- a free-standing (011) film of 8 cation layers cut from polar orthorhombic (Pca21) ZrO2, polar axis c, with 4 H2O taken up on each face per 38 Å² cell: r²SCAN+rVV10 (remark: not checked against measurements) ECoN in cation layer 1 (numbered from the positive face of the polarization) 6.5, ECoN in cation layer 2 (numbered from the positive face of the polarization) 6.8, ECoN in cation layer 3 (numbered from the positive face of the polarization) 6.5, ECoN in cation layer 4 (numbered from the positive face of the polarization) 6.4, ECoN in cation layer 5 (numbered from the positive face of the polarization) 6.4, ECoN in cation layer 6 (numbered from the positive face of the polarization) 6.5
- a free-standing (101) film of 5 cation layers cut from tetragonal (P42/nmc) HfO2, indexed on a 3.6 × 3.6 × 5.2 Å cell, at -3% biaxial strain, bare: r²SCAN+rVV10 (remark: not checked against measurements) effective coordination number in cation layer 1 from the surface, averaged over both faces 6.6, effective coordination number in cation layer 2 from the surface, averaged over both faces 7.2, effective coordination number in cation layer 3 from the surface, averaged over both faces 7.0
- a free-standing (011) film of 5 cation layers cut from non-polar orthorhombic (Pbcn) Hf0.5Zr0.5O2, indexed on a 4.9 × 5.7 × 5.2 Å cell, Hf and Zr in alternate planes, bare: r²SCAN+rVV10 (remark: not checked against measurements; it may have no barrier to the lower form; only metastable) eff. coordination no., cation layer 1 from the higher-vacuum-level side 4.3, eff. coordination no., cation layer 2 from the higher-vacuum-level side 5.5, eff. coordination no., cation layer 3 from the higher-vacuum-level side 5.7, eff. coordination no., cation layer 4 from the higher-vacuum-level side 5.5, eff. coordination no., cation layer 5 from the higher-vacuum-level side 4.4